When a C atom (bonded to 3 H and In; one of 3 alike) of intact adsorbed InMe3 on NH2/H-terminated AlN(10-10) (one NH2 on each top-layer Al, one H on each top-layer N) (coverage 1.08 per nm²) is calculated with PBEsol ΔSCF on r2SCAN+rVV10 geometries (remark: not checked against measurements), the ΔEB(C 1s) relative to gas-phase TMIn (C bound to 3 H and In) is -1.92 eV.
When Li at an interstitial site next to C on the O site (Li_i–C_O) in α-quartz silicon dioxide [P3221] (charge -1, atom: C with 3 Si at 1.75 to 1.77 Å, part of the defect) is calculated with HSE06 ΔSCF on r2SCAN geometries (remark: such values missed their lab check), the C 1s BE shift referenced to the carbon-on-silicon defect with charge 0 is -11.66 eV.
When a C atom (bonded to O and Co, and to Cu of the surface; one of 2 alike) of intact adsorbed Co(CO)3(NO) on clean (111) surface of copper (coverage 1.14 per nm²) is calculated with PBEsol ΔSCF on r2SCAN+rVV10 geometries (remark: not checked against measurements), the C 1s BE shift (adsorbate-free surface WF added, ref. C bound to O and Co in Co(CO)3(NO) gas) is -2.77 eV.
When a C atom (bonded to H, 2 C and Co; C-C 1.40 to 1.44 Å, C-Co 2.15 Å; one of 4 alike) of intact adsorbed CoCp2 on clean (111) surface of iridium (coverage 0.98 per nm²) is calculated with RPBE ΔSCF on r2SCAN+rVV10 geometries (remark: not checked against measurements; partly dissociated, with a bond stretched by over 18%; may be in another magnetic state), the EB(C 1s) + Φ(adsorbate-free surface) − EB(C 1s of C bonded to 4 H in gas-phase CH4) is -1.36 eV.
When a C atom (in C6H17HfN2O; bonded to 3 H and C; one of 2 alike) of the adsorbed product of the step O-Hf(NEtMe)3* + H2O → O-Hf(NEtMe)2(OH)* + HNEtMe (earlier: Hf(NEtMe)4 binds at O-H and loses NEtMe as HNEtMe) on hydroxylated h-La2O3(0001) with 10.0 OH nm⁻² (coverage 0.83 per nm²) is calculated with r2SCAN ΔSCF on r2SCAN+rVV10 geometries (remark: not checked against measurements; one of several forms of this termination; the surface is metastable, as it has a lower form; the product may have lower forms; a little less sure, as it converged slowly), the BE(C 1s) − BE(C 1s of C bonded to 3 H and one C in Hf(NEtMe)4 gas) is -1.42 eV and the C 1s CLS final-state contribution (ref. C bonded to 3 H and C, gaseous Hf(NEtMe)4) is -0.68 eV.
We ran RPBE ΔSCF on r2SCAN+rVV10 geometries on a C atom (bonded to H and 2 C, and to Rh of the surface; one of 3 alike) of intact adsorbed pyridine on clean (111) surface of rhodium (coverage 1.01 per nm²) (remark: not checked against measurements) and found that its core-level C 1s binding-energy shift (relative to C bonded to H and 2 C in gaseous pyridine, a mean over 3 such atoms, after adding the adsorbate-free surface's work function) is -1.56 eV.
When a C atom (bonded to H, 2 C and Pt; one of 2 alike) of intact adsorbed Pt(MeCp)Me3 on adsorbate-free Si(100) with buckled Si-Si dimers in a p(2×2) arrangement (coverage 0.85 per nm²) is calculated with PBEsol ΔSCF on r2SCAN+rVV10 geometries (remark: not checked against measurements; partly dissociated, with a bond stretched by over 18%; at best metastable, as a reacted form is lower), the core-level C 1s binding-energy shift (relative to C bonded to H, 2 C and Pt in gaseous Pt(MeCp)Me3, a mean over 2 such atoms) is -0.53 eV.
We ran HSE06 ΔSCF on r2SCAN+rVV10 geometries on a C atom (in C8H24N4Ta; bonded to 3 H and N; one of 8 alike) of the adsorbed product of the step Ta(NMe2)5 → Ta(NMe2)4* + NMe2* on bare Ge(100), with buckled dimers (p(2×2)) (coverage 0.78 per nm²) (remark: not checked against measurements; the product may have lower forms) and found that its C 1s XPS binding-energy shift relative to C bonded to 3 H and N in gas-phase pentakis(dimethylamino)tantalum is 0.11 eV.
We ran CCSD(T) with a fixed core hole on r2SCAN+rVV10 geometries on a C atom (bonded to 2 H, O and C) of gaseous 2,2,2-trifluoroethanol (CF3CH2OH) (isolated molecule) and found that its EB(C 1s) − EB(C 1s of C bonded to 4 H in gas-phase CH4) is 2.73 eV.
We ran PBEsol ΔSCF on r2SCAN+rVV10 geometries on a C atom (bonded to H, N and C; one of 2 alike) of intact adsorbed pyridine on hydroxylated monoclinic HfO2(001) surface (7.6 bridging OH/nm²) (coverage 0.95 per nm²) (remark: not checked against measurements) and found that its C 1s chemical shift relative to C bonded to H, N and another C in gas-phase pyridine is -0.33 eV.
When a C atom (in C5H7O2; bonded to 3 H and C; one of 2 alike) of reacted acetylacetone (enol) (split into C5H7O2 (on Zr) and H (on O)) on hydroxylated monoclinic ZrO2(001) surface (7.5 bridging OH/nm²) (coverage 0.93 per nm²) is calculated with PBEsol ΔSCF on r2SCAN+rVV10 geometries (remark: not checked against measurements; other products may be lower), the carbon 1s core-level shift relative to C bonded to 3 H and C in acetylacetone vapour, averaged over 2 such atoms is -1.28 eV.
We ran r2SCAN ΔSCF on r2SCAN+rVV10 geometries on a C atom (in C10H24N3W; bonded to N and 3 C; one of 2 alike) of the adsorbed product of the step W(NtBu)2(NMe2)2 → W(NtBu)2(NMe2)* + NMe2* on bare TiN(100) surface (coverage 0.86 per nm²) (remark: not checked against measurements; the product may have lower forms; the hole is probably overscreened in this small cell; a charge-transfer final state, so the main line may lie higher) and found that its core-level C 1s binding-energy shift (relative to C bonded to N and 3 C in gaseous W(NtBu)2(NMe2)2, after adding the adsorbate-free surface's work function) is -1.50 eV and its final-state (screening) part of the C 1s shift (relative to C bonded to N and 3 C in gaseous W(NtBu)2(NMe2)2, after adding the adsorbate-free surface's work function) is -1.44 eV.
When a C atom (in C4H10AlO; bonded to 3 H and C; one of 2 alike) of reacted AlMe2(OiPr) (split into C4H10AlO (on Ga and N) and CH3 (on Ga)) on bare GaN(10-10) (coverage 1.01 per nm²) is calculated with PBEsol ΔSCF on r2SCAN+rVV10 geometries (remark: not checked against measurements; other products may be lower), the ΔEB(C 1s) vs. C bonded to 3 H and C in AlMe2(OiPr)(g) is -0.60 eV.
When a C atom (bonded to 3 H and N; one of 8 alike) of intact adsorbed Hf(NMe2)4 on amorphous InGaZnO4 with 6.9 OH per nm² (coverage 0.86 per nm²) is calculated with HSE06 ΔSCF on r2SCAN+rVV10 geometries (remark: not checked against measurements; one small patch, and a learned potential made the glass; the surface is metastable, as it has a lower form), the C 1s CLS referenced to C bonded to 3 H and N in free Hf(NMe2)4, average of 8 like atoms is -0.47 eV.
We ran HSE06 ΔSCF on r2SCAN+rVV10 geometries on a C atom (in C8H21N2Si; bonded to 2 H, C and N; one of 4 alike) of reacted SiH2(NEt2)2 (split into C8H21N2Si (on N and Si) and H (on Si)) on bare (0001) face of beta-Si3N4 (coverage 0.67 per nm²) (remark: not checked against measurements; the surface is metastable, as it has a lower form; other products may be lower) and found that its core-level C 1s binding-energy shift relative to C bonded to 2 H, N and C in gaseous SiH2(NEt2)2 is 0.63 eV.
We ran r2SCAN ΔSCF on r2SCAN+rVV10 geometries on a C atom (in C4H8O; bonded to 3 H and C) of reacted butanal (turned into C4H9O2 (with OH from the slab, on Ti)) on hydroxylated anatase TiO2(001) at a terminal OH coverage of 4.7 nm⁻² (coverage 0.78 per nm²) (remark: not checked against measurements; the real surface's full reconstruction is left out; other products may be lower) and found that its core-level C 1s binding-energy shift (relative to C bonded to 3 H and C in gaseous butanal) is -0.81 eV, its initial-state part of the C 1s shift (relative to C bonded to 3 H and C in gaseous butanal) is 0.20 eV and its final-state (screening) part of the C 1s shift (relative to C bonded to 3 H and C in gaseous butanal) is -1.01 eV.
When a C atom (bonded to H, 2 C and Ru; one of 5 alike) of intact adsorbed RuCpEt(CO)2 on amorphous Al2O3 with 7.2 OH groups/nm² (coverage 0.90 per nm²) is calculated with r2SCAN ΔSCF on r2SCAN+rVV10 geometries (remark: not checked against measurements; one small patch, and a learned potential made the glass; the surface is metastable, as it has a lower form), the core-level C 1s binding-energy shift (relative to C bonded to H, 2 C and Ru in gaseous RuCpEt(CO)2) is -0.45 eV and the initial-state part of the C 1s shift (relative to C bonded to H, 2 C and Ru in gaseous RuCpEt(CO)2) is 0.28 eV.
We ran r2SCAN ΔSCF on HSE06 geometries on a C atom (bonded to 1 H at 1.10 Å and 3 Si at 1.86 to 1.87 Å; bonded to the added H; 1.0 Å into the 4H-SiC from the interface at the Si face (0001) of 4H-SiC) at a Si vacancy with added 2 H (charge 0; 3.0 Å into the 4H-SiC from the interface at the Si face (0001) of 4H-SiC) in a stack of SiO2/4H-SiC (polar faces) (remark: atoms' shifts narrowly missed their lab check; one small model of the interface) and found that its C 1s XPS chemical shift from the mean binding energy in the defect-free 4H-SiC interior is 0.37 eV.
We ran PBEsol ΔSCF on r2SCAN+rVV10 geometries on a C atom (in C5H5MgO3; bonded to H and 2 C; C-C 1.36 to 1.46 Å) of the adsorbed product of the step O-Mg(C5H5)* + O3 → O-Mg(C5H5O3)* (earlier: MgCp2 binds at O-H and loses Cp as CpH) on hydroxyl-covered MgO(111) bearing 13.1 bridge-bonded OH per nm² (coverage 1.09 per nm²) (remark: not checked against measurements; the product may have lower forms) and found that its C 1s BE shift from Cp2Mg vapor (reference atom: C bonded to H, 2 C and Mg) is -2.22 eV.
When a C atom (bonded to H, 2 C and Os; one of 10 alike) of gaseous bis(cyclopentadienyl)osmium (OsCp2) (isolated molecule) is calculated with all-electron r2SCAN ΔSCF on r2SCAN+rVV10 geometries (remark: its lab check passed, but lacked some of these elements), the EB(C 1s) − EB(C 1s of C bonded to 4 H in gas-phase CH4) is -0.69 eV.
We ran RPBE ΔSCF on r2SCAN+rVV10 geometries on a C atom (bonded to 3 H and Si; C-Si 1.86 Å; one of 2 alike) of intact adsorbed SiMe3(NEt2) on Ru(0001) slab with an ordered (2×2) overlayer of O adatoms in threefold hcp positions (¼ monolayer) (coverage 0.99 per nm²) (remark: not checked against measurements; the hole is probably overscreened in this small cell) and found that its core-level C 1s binding-energy shift (relative to C bonded to 3 H and Si in gaseous SiMe3(NEt2), after adding the adsorbate-free surface's work function) is -0.18 eV.
We ran HSE06 ΔSCF on r2SCAN+rVV10 geometries on a C atom (in C3H9Si; bonded to 3 H and Si; one of 3 alike) of the adsorbed product of the step SiMe3(NMe2) → SiMe3* + NMe2* on bare wurtzite ZnO(10-10) (coverage 0.75 per nm²) (remark: not checked against measurements; the product may have lower forms) and found that its C 1s CLS (reference: C bonded to 3 H and 1 Si in gaseous TMSDMA) is -0.17 eV.
When H at an interstitial site next to S on the C site (H_i–S_C) in 4H-carborundum (4H polytype, charge +1, on the C site with 4 Si at 1.89 Å, atom: C with 4 Si at 1.85 to 1.90 Å, 3.1 Å from the defect) is calculated with HSE06 ΔSCF on r2SCAN geometries (remark: such values missed their lab check), the carbon 1s core-electron binding energy minus its value at the same site in the defect-free lattice is 0.57 eV and the C 1s XPS chemical shift vs. the mean of all carbon sites in the defect-free crystal is 0.55 eV.